DFT results

HISS gives V_O + F near the interface of o-Hf₀.₅Zr₀.₅O₂(100) on amorphous SiO₂ (at a depth of 5.9 Å in orthorhombic Hf₀.₅Zr₀.₅O₂, measured from interface 1) (remark: one site in one model; the same calculation in HSE06 missed its lab check) an E(+1/0) − Ev, orthorhombic Hf₀.₅Zr₀.₅O₂ of 5.93 eV.
r2SCAN meta-GGA gives an interface-adjacent O vacancy for o-Hf₀.₅Zr₀.₅O₂(100) on a-Al₂O₃ (within a-Al₂O₃, 1.9 Å beyond interface 2, first shell of 3 Al) (remark: one site in one model; a metastable level in HSE06; not converged with the cell's size; a lower structure may be missing; the same calculation in HSE06 missed its lab check) an E(+2/+1) − Ev, orthorhombic Hf₀.₅Zr₀.₅O₂ of 3.73 eV.